DFT results

When Co3Th (R-3m, #166) is calculated with DFT (r2SCAN) (remark: the magnetic order is undecided), the net magnetic moment is 0.83 μB/atom.
When Al4Os6Ru4Ti4CsAs2 (I4/mmm, #139) is calculated with DFT (r2SCAN), the net magnetic moment is 0.00 μB/atom.
We ran DFT (r2SCAN) on Cd2AgTlSe2S2 (Fmm2, #42) and found that its net magnetic moment is 0.00 μB/atom.
When ZnAu2Ir2Ti4 (I4/mmm, #139) is calculated with DFT (r2SCAN), the net magnetic moment is 0.00 μB/atom.
When Zr4CsN5 (R-3m, #166) is calculated with DFT (PBEsol), the net magnetic moment is 0.00 μB/atom.
When CaNa2Si (F-43m, #216) is calculated with DFT (r2SCAN), the net magnetic moment is 0.00 μB/atom.
When VAl3O6 (R3, #146) is calculated with r2SCAN+U, the net magnetic moment is 0.00 μB/atom.
When RbLi2Bi (Pmmn) is calculated with r2SCAN+rVV10, the net magnetic moment is 0.00 μB/atom.